Computed values

crystal	space group	functional	remark	ΔEf [eV per atom]
RhNaRb2I6	P-3m1	optB88-vdW	-	-1.29
AgRbO2	Pmmm	hybrid DFT (HSE06)	-	-0.52
Sc2AlSi2	P4/mbm	DFT-PBEsol	-	-0.78
AlNbTi2C2	P3m1	DFT (LDA)	doubtful: it includes the strain energy of another functional's geometry	-0.81